We ran r2SCAN+rVV10 on a freestanding (110)-oriented film of GeO2 in the α-PbO2 structure (Pbcn, 4 cation layers thick) (indexed in a 4.3 × 5.3 × 4.8 Å basis, double-sided H2O adsorption, 3 per side per 33 Å² cell) (remark: not checked against measurements) and found that its surface stress f along the 4.77 Å cell axis (f > 0 for tension) is -1.60 N/m, its surface stress ⊥ 4.77 Å cell edge (+ tensile, − compressive) is -0.19 N/m and its absolute value of the shear surface stress τxy with x parallel to the 4.77 Å lattice vector is 0.00 N/m.